Cs₂NaGaBr₆ in Fm3̄m, in the Cs₂NaInBr₆ lattice; BEEF-vdW; shear modulus (Hill average): 7.37 GPa; Young's modulus (Hill average): 18.31 GPa; elastic constant C11: 20.13 GPa; elastic constant C12: 7.70 GPa; elastic constant C44: 8.26 GPa
Sc₅Co₄Sn in P4/mmm; PBEsol; shear modulus (Hill average): 52.17 GPa; Young's modulus (Hill average): 135.3 GPa; elastic constant C11: 206.4 GPa; elastic constant C12: 51.64 GPa; elastic constant C13: 73.67 GPa; elastic constant C33: 187.3 GPa
Li₂NbVS₄ in P6̄m2; SevenNet-l3i5 (machine-learned potential); shear modulus (Hill average): 41.87 GPa; Young's modulus (Hill average): 105.5 GPa; elastic constant C11: 160.2 GPa; elastic constant C12: 65.93 GPa; elastic constant C13: 30.10 GPa; elastic constant C33: 109.2 GPa
Pt₅Cu₇ in Cm; EAM (force field); shear modulus (Hill average): 47.84 GPa; Young's modulus (Hill average): 131.0 GPa; Poisson's ratio (Hill average): 0.369; longitudinal speed of sound in a polycrystal: 3.836 km/s; transverse speed of sound in a polycrystal: 1.748 km/s; elastic Debye temperature: 252.4 K
BaGa₂GeO₆ in R3̄; SevenNet-l3i5 (machine-learned potential); shear modulus (Hill average): 43.26 GPa; Young's modulus (Hill average): 113.4 GPa; elastic constant C11: 228.7 GPa; elastic constant C12: 86.17 GPa; elastic constant C13: 36.98 GPa; elastic constant C33: 151.8 GPa
NaAgTlAlS₄ in I4̄; PET-OMat-S (machine-learned potential); shear modulus (Hill average): 11.52 GPa; Young's modulus (Hill average): 31.74 GPa; elastic constant C11: 54.51 GPa; elastic constant C12: 34.26 GPa; elastic constant C13: 39.83 GPa; elastic constant C33: 50.80 GPa
Mn₃Al₅ in Cmmm; PET-OMat-S (machine-learned potential); shear modulus (Hill average): 74.93 GPa; Young's modulus (Hill average): 183.8 GPa; Poisson's ratio (Hill average): 0.227; longitudinal speed of sound in a polycrystal: 6.850 km/s; transverse speed of sound in a polycrystal: 4.073 km/s; elastic Debye temperature: 560.1 K
Mn3Pd11 in C2/m; SevenNet-l3i5 (machine-learned potential); shear modulus (Hill average): 55.74 GPa; Young's modulus (Hill average): 144.1 GPa; Poisson's ratio (Hill average): 0.293; longitudinal speed of sound in a polycrystal: 4.238 km/s; transverse speed of sound in a polycrystal: 2.294 km/s; elastic Debye temperature: 309.4 K
CsTlIn₂Cl₄ in P2/m; r2SCAN; shear modulus (Hill average): 5.60 GPa; Young's modulus (Hill average): 15.35 GPa; Poisson's ratio (Hill average): 0.371; longitudinal speed of sound in a polycrystal: 2.556 km/s; transverse speed of sound in a polycrystal: 1.157 km/s
Pb₂BiNbO₆ in C2/m; MACE-MPA-0 (machine-learned potential); shear modulus (Hill average): 36.73 GPa; Young's modulus (Hill average): 99.67 GPa; Poisson's ratio (Hill average): 0.357; longitudinal speed of sound in a polycrystal: 4.361 km/s; transverse speed of sound in a polycrystal: 2.058 km/s; elastic Debye temperature: 276.2 K
WFeCo6 in P4/mmm; PBEsol (remark: not the ground state); shear modulus (Hill average): 156.8 GPa; Young's modulus (Hill average): 396.1 GPa; highest zone-centre vibration of the computed cell: 305.6 cm⁻¹; largest spin moment on one atom: 2.612 μB; Poisson's ratio (Hill average): 0.263; longitudinal speed of sound in a polycrystal: 6.517 km/s
Li₂GaAlO₄ in Pmn2₁; PET-OMat-S (machine-learned potential); shear modulus (Hill average): 53.14 GPa; Young's modulus (Hill average): 134.2 GPa; Poisson's ratio (Hill average): 0.263; longitudinal speed of sound in a polycrystal: 6.963 km/s; transverse speed of sound in a polycrystal: 3.950 km/s; elastic Debye temperature: 594.5 K
Cs₄RbKP₂ in P6̄m2; PET-MAD-S 1.6 (machine-learned potential); shear modulus (Hill average): 4.36 GPa; Young's modulus (Hill average): 11.72 GPa; elastic constant C11: 16.82 GPa; elastic constant C12: 12.24 GPa; elastic constant C13: 7.42 GPa; elastic constant C33: 25.54 GPa
AgInGeS4 in I-4; MACE-MPA-0+D3(BJ) (machine-learned potential); shear modulus (Hill average): 11.91 GPa; Young's modulus (Hill average): 32.04 GPa; elastic constant C11: 44.75 GPa; elastic constant C12: 23.64 GPa; elastic constant C13: 33.24 GPa; elastic constant C33: 44.53 GPa
SrWO₄ in I4₁/amd; PBEsol; shear modulus (Hill average): 22.18 GPa; Young's modulus (Hill average): 59.92 GPa; elastic constant C11: 128.2 GPa; elastic constant C12: 25.28 GPa; elastic constant C13: 38.45 GPa
CaHfCl₆ in R3̄; PET-OMat-S (machine-learned potential); shear modulus (Hill average): 10.71 GPa; Young's modulus (Hill average): 25.11 GPa; elastic constant C11: 24.42 GPa; elastic constant C12: 0.27 GPa; elastic constant C13: 10.03 GPa; elastic constant C33: 31.56 GPa